a-InZnO (In:Zn = 1:3), 19 O atoms (those within 4 Å of the defect) at an O vacancy with one H 4.1 Å away (charge -1; as H on metal; the missing O was bonded to 1 In and 3 Zn; the metals nearest to the vacant site are In at 1.4 Å, Zn at 1.8 Å, Zn at 2.1 Å, Zn at 2.7 Å and Zn at 3.3 Å); r2SCAN meta-GGA (remark: not checked against measurements; a learned potential made the glass; it may ionize in a larger cell; metals trap two of the electrons, and in HSE06 such forms are almost never as stable as charge +1; without the cell's charged background, about 0.2 eV higher per unit of positive charge); mean initial-state ΔEB(O 1s) relative to the same atoms with no defect -0.15 eV
amorphous In2O3, O atom (bonded to 4 In; 3.50 Å from the defect) at interstitial H (charge +1; as a hydroxyl; nearest metals In at 2.4 Å, In at 2.7 Å, In at 2.7 Å, In at 2.8 Å and In at 2.8 Å); HSE06 on r2SCAN geometries (remark: such values missed their lab check; a learned potential made the glass); oxygen-17 quadrupolar coupling C_Q -1.01 MHz
parallel bilayer of CdI2-type ZnBr2 on GaSe midway between AbbA BcA and AbbA CaB stacking, sites lettered from the bottom, anions in capitals, strained to a common lattice; rev-vdW-DF2 (remark: not checked against measurements); change in electrostatic potential from the bottom vacuum to the top vacuum 66.4 mV
the gas-phase ligand exchange MoO2F2 + SiH2I2 → MoO2FI + SiH2FI; r2SCAN-D4//ωB97X-D3(BJ) (remark: not checked against measurements); activation enthalpy at 298 K relative to the separated reactants on the singlet surface 39.5 kJ/mol
cubic Y2O3 [Ia-3], Si on Y's site next to Zr on Y's site, charge -1, C1 symmetry, local vibrational mode: the 2nd highest of 2 found about its light atoms, mainly a stretch of O-Si; PBEsol at r2SCAN's lattice (remark: its lab check passed, but had no case like this); harmonic frequency ω 671 cm⁻¹
sinoite (Si2N2O), Sb dopant on a Si site, net spin 1 μB at charge 0 and 0 μB at charge -1; DD-r2SCAN + one-dimensional multiphonon theory with HSE06 coupling (remark: such values missed their lab check badly, and real capture can be far faster); electron capture cross section by direct multiphonon emission at room temperature for the defect in charge state 0 2.5e-24 cm²
rutile GeO2 [P42/mnm], Fe migration by the interstitial mechanism, path: the lowest for long-range travel along one line, charge +2; r2SCAN meta-GGA (remark: a change of spin could lower the barrier; the supercell may bias an open shell's anisotropy; not checked against measurements); lowest eigenvalue of the saddle-point elastic dipole tensor relative to the orientation-averaged ground state (positive for lattice expansion) 1.4 eV; middle principal value of the elastic dipole difference between the transition state and the orientational average of the ground state, positive for expansion 5.1 eV; maximum eigenvalue of the elastic dipole difference P_saddle − ⟨Pgs⟩, with ⟨ ⟩ the average over orientations (positive = expansive) 5.1 eV
hydroxylated m-HfO2(-111) with 2.3 terminal OH, 2.3 bridging OH and 2.3 H2O per nm², F atom (bonded to Mo; one of 2 alike) of intact adsorbed MoF6, coverage 0.76 per nm²; r2SCAN+rVV10 (remark: a bond of the surface opens); bonded F–Mo distance 1.86 Å; vertical position with respect to the top non-H surface atom prior to adsorption 1.9 Å
BN [F-43m], Co dopant on a B site, charge 0, spin 1, about Cs symmetry, nucleus: B with 4 N at 1.53 to 1.58 Å, 2.6 Å from the atom with the most spin, mean of 2 alike; HSE06 hybrid DFT (remark: the sign means little, as η is near 1); ¹¹B quadrupolar coupling constant CQ 0.22 MHz; electric field gradient asymmetry parameter 0.99
regular Al–O bond, near-interface, Al2O3 on In0.5Ga0.5As(001) with cation termination, 1.3 Å into the amorphous Al2O3 from interface 1, the upper cation-terminated (001) face of In0.5Ga0.5As against Al2O3, total charge 0, reaction: among the atoms of Al-O + HCl, a step that breaks In-Cl, O-Al, Al-O and O-H and forms As-In, O-H, Al-O and Al-Cl; HSE06 hybrid DFT (remark: one path at one site in one model; an end point may not be fully relaxed; not checked against measurements); reaction energy 1.54 eV
Sb_2 cluster on a 1T-PtSe2 monolayer, lowest form found, unreacted with the surface; HSE06+D3(BJ)//r2SCAN+rVV10 (remark: the same calculation in r2SCAN+rVV10 missed its lab check); mean adsorption energy per atom relative to free atoms (positive = exothermic) 1.87 eV
wurtzite AlN [P63mc], B–H complex (B_{Al}–H_{i}), charge 0, spin 1/2, about Cs symmetry; r2SCAN on HSE06 geometries (remark: this charge is never the stable one); total net spin on aluminum atoms 0.23 electrons; total net spin on boron atoms 0.50 electrons; total net spin on hydrogen atoms 0.03 electrons; total net spin on nitrogen atoms 0.25 electrons
Rh(cyclo[C(CHCH3)CHCHCHCH])(cod) adsorbed on Rh(211), cod: 1,5-cyclooctadiene; RPBE//rev-vdW-DF2 (remark: the same calculation in rev-vdW-DF2 missed its lab check; a bond is so stretched that an adsorbate may be little more than its pieces; an adsorbate's ring lies on the surface, and has nearly left its metal; some starts fell apart, so it may be short-lived); formation energy E_f with respect to solid rhodium and gaseous CH4 and H2 16.91 eV
SiHCl2–Cl bond-breaking step SiHCl3* → SiHCl2* + Cl* on Si-terminated CoSi2(111) with 1.8 PF3 nm⁻² preadsorbed, 1.12 nm² cell; harmonic transition-state theory on optB88-vdW//rev-vdW-DF2 (remark: the same calculation in rev-vdW-DF2 missed its lab check on clean surfaces' barriers); log10(k1/s⁻¹), forward step, T = 200 °C -0.8; log10(k1/s⁻¹), forward step, T = 300 °C 1.5; log10(k1/s⁻¹), forward step, T = 400 °C 3.1; base-10 logarithm of the per-site reverse rate constant in s⁻¹ at 300 °C and unit coverages -2.3; log10 of the reactive uptake coefficient at 300 °C, excluding site blocking by the layer -9.2
α-cristobalite SiO2(101) slab bearing 4.9 single silanols (≡Si-OH) per square nanometer of surface, band of the Si-O stretch of OH bonded to Mo and Si (one mode per cell) at the reacting site after the step O-MoOCl3* + H → O-MoOCl2* + HCl (earlier: MoOCl4 binds at O-H and loses Cl as HCl), 1.6 nm² cell; GGA-PBEsol (remark: not checked against measurements; the product may have lower forms; less sure, as it couples to atoms that were held); out-of-plane IR intensity per cell 25 km/mol
β-Si3N4, vacancy–H complex (V_{Si}–H_{i}), net spin 0 μB at charge -1 and 1 μB at charge -2, in a metastable form at charge -2; HISS (remark: a lower electronic state was found; one charge is never the lowest (negative U); one vibration describes it poorly; such values missed their lab check); mean number of phonons emitted (Huang–Rhys factor) on relaxing in charge state -1 from the charge -2 geometry 30; 1D effective phonon energy ħΩ, charge -1, -1/-2 CCD 97 meV; mean number of phonons emitted (Huang–Rhys factor) on relaxing in charge state -2 from the charge -1 geometry 95; 1D effective phonon energy ħΩ, charge -2, -1/-2 CCD 35 meV
a-GaZnO (Ga:Zn = 1:2), O atom (neighbours Ga at 1.83 Å (which has 5 O), Zn at 1.86 Å (4 O), Zn at 2.01 Å (4 O); 2.68 Å from the defect) at an O vacancy holding one H (charge -1; as H on metal; the missing O was bonded to 4 Zn; nearest metals Zn at 1.7 Å, Zn at 2.0 Å, Zn at 2.3 Å, Zn at 2.7 Å and Zn at 3.3 Å); HSE06 on r2SCAN geometries (remark: such values missed their lab check; a learned potential made the glass; it may ionize in a larger cell; metals trap two of the electrons, and in HSE06 such forms are almost never as stable as charge +1; includes a lasting rearrangement of the glass); oxygen-17 quadrupolar coupling C_Q -2.94 MHz; quadrupolar asymmetry parameter ηQ 0.85
reaction of the F⁻ anion with the silicon nitride model compound Si(NH2)3-NH2 to break the Si–N bond under aqueous conditions, 1 further explicit water, etchant at 1 mol/L, associative path; r2SCAN-D4/SMD//B3LYP-D4 (remark: this method missed its lab check; the change with temperature is unreliable; with so few waters the barrier may be far off; ωB97M-V's Si-N barriers are far below those from measured etch rates); log10 of the Eyring rate constant per bond (s⁻¹) at 80 °C and 1 M etchant 3.8
self-supporting (100)-cut sheet of tetragonal anatase (I41/amd) TiO2 made up of 8 layers of cations, 2×1 cell, with 2 × (3 O replaced by 2 N) on each face per 72 Å² cell; r2SCAN+rVV10 (remark: not checked against measurements); mean d(N–cation) of interior N with 3 cation neighbours 1.92 Å; film-interior average Bader charge of nitrogen bonded to 3 cations -1.42 e
C on O's site with added H near the interface of amorphous HfO2 on amorphous InGaZn4O7, 0.2 Å into the amorphous HfO2 from interface 1; r2SCAN meta-GGA (remark: one site in one model; includes a wider rearrangement of the stack; an unsure charge correction; its depth differs with its charge; the passivant doesn't stay bonded at the defect; not checked against measurements); ΔE of the passivation reaction with H2 molecules as reference, EF = midgap of a-InGaZn4O7 (ΔE < 0 exothermic) -0.86 eV
O vacancy near the interface between amorphous Al2O3 and bixbyite In2O3(001), Al2O3 on top, 4.0 Å into the amorphous Al2O3 from interface 1, at a site bonded to 3 Al; HSE06 hybrid DFT (remark: one site in one model; this method missed its lab check); Fermi-contact term A_iso for Al-27, atom of highest spin density, q = +1 531.0 MHz
gallium phosphide GaP [F-43m], Si on P's site at the Ga core of the Lomer edge dislocation, Burgers vector 1/2⟨110⟩, line along ⟨110⟩, glide plane (001), core structure: 5/7 ring, one defect per 15.4 Å of line; HSE06 on r2SCAN geometries (remark: not checked against measurements; the crystal between the cell's cores is strongly sheared); lowest-formation-energy charge state in the dislocation core, EF at midgap -1 e; most stable charge state in the bulk with the Fermi level at mid-gap -1 e; 0/-1 charge-state transition energy in the bulk crystal, away from the dislocation, referenced to the bulk valence band edge 0.14 eV
the reaction MoH2Cp2* → MoH2(cyclo[CCHCHCHCH])(Cp)* + H* on Mo(321) precovered with 10.8 O per nm², 1.67 nm² cell; r2SCAN+rVV10//rev-vdW-DF2 (remark: the same calculation in rev-vdW-DF2 missed its lab check on clean surfaces' barriers; the barrier may be too low, as DFT didn't follow the whole path; the path may rise further; only an estimate, as no saddle converged); saddle-point energy with respect to the gaseous reactant -1.41 eV
atomic Cl on the Si-terminated hexagonal MoSi2(10-11) surface, 1.4 Cl atoms/nm², most stable site; rev-vdW-DF2; vertical offset of Cl above the highest atoms of the clean substrate 1.11 Å; shortest Cl–Si distance 2.22 Å; shortest Cl–Mo distance 2.60 Å; Bader charge of the chlorine atom -0.69 e
SiH2CH3 adsorbed on Si-terminated MnP-structured RhSi(011) (b < a < c) precovered with 8.8 Cl nm⁻², 1.58 nm² cell; optB88-vdW//rev-vdW-DF2 (remark: the same calculation in rev-vdW-DF2 missed its lab check on clean surfaces); formation energy relative to CH4(g), SiH4(g) and H2(g) -0.44 eV; adsorption energy difference from the bare surface (positive if weaker) 0.49 eV
a-GaZnO (Ga:Zn = 1:5), O atom (bonded to 1 Ga and 2 Zn; 3.30 Å from the defect) at an O vacancy (charge 0; the missing O was bonded to 4 Zn; nearest metals Zn at 1.3 Å, Zn at 1.7 Å, Zn at 1.8 Å, Zn at 2.9 Å and Zn at 3.5 Å); HSE06 on r2SCAN geometries (remark: such values missed their lab check; a learned potential made the glass); oxygen-17 quadrupolar coupling C_Q 5.23 MHz
a-InGaO (In:Ga = 2:1), O atom (bonded to 2 In and 1 Ga; 2.48 Å from the defect) at an O vacancy holding two H (charge +2; as one H on metal and a hydroxyl; the missing O was bonded to 4 In; nearest metals In at 2.1 Å, In at 2.2 Å, In at 2.5 Å, In at 2.6 Å and Ga at 3.6 Å); r2SCAN meta-GGA (remark: not checked against measurements; a learned potential made the glass; without the cell's charged background, about 0.2 eV higher per unit of positive charge; with the core hole its sign may differ); initial-state O 1s binding energy relative to the average for oxygen in the defect-free film -0.17 eV; defect-induced initial-state shift in the O 1s binding energy of the same atom 0.09 eV
Ta(CH3)3Cl2* → Ta(CH2)(CH3)2Cl2* + H* on Cl-precovered, Si-terminated TaSi2(10-12) (7.9 Cl/nm²), 1.53 nm² cell; harmonic transition-state theory on optB88-vdW//rev-vdW-DF2 (remark: the same calculation in rev-vdW-DF2 missed its lab check on clean surfaces' barriers; the surface itself rearranges; counts from the reactant's rearranged layer; the top may be too high, as its layer is in a higher form than the reactant's; may include a further rebuilding of the surface; may be too fast, as any rise to the separated fragments isn't counted); log10 of the reactive uptake coefficient at 300 °C, excluding site blocking by the layer -20.5
Ti3SiC2 [P63/mmc], diffusion of interstitial Ag; PBEsol on r2SCAN geometries (remark: not checked against measurements); migration barrier within the (001) plane 0.06 eV; dissolution energy of Ag at the rate-limiting saddle point (reference: bulk silver) 2.22 eV
gas-phase oxidative addition Rh(C2H4)(acac) + N2H4 → Rh(C2H4)(acac)(NH2)2, acac: acetylacetonate; ωB97X-D3(BJ); net atomic charge of Rh in the product from Hirshfeld population analysis 0.52 e
SiH3N(CH3)2(ads) on Mo3Si(110) with Si termination and a precoverage of 8.9 Si/nm², 1.35 nm² cell; rev-vdW-DF2; Bader net charge Q_ads -0.09 e; work function change upon adsorption, ΔΦ -1.13 eV; upper end of the adsorbate's harmonic vibrational spectrum 3023 cm⁻¹
a Ge dangling bond (backed by two Si and one Ge) near the interface of SiO2 on relaxed Si0.75Ge0.25(001), 0.9 Å into the Si0.75Ge0.25 from interface 1, total charge 0, reaction: Ge• + HF → Ge-F + H; RPBE (remark: one path at one site in one model; the released atom ends up bonded, not free; not checked against measurements); ΔEIS vs. DB⁰ + HF(g) 0.17 eV; apparent activation energy relative to the separated neutral dangling bond and gas-phase HF 1.41 eV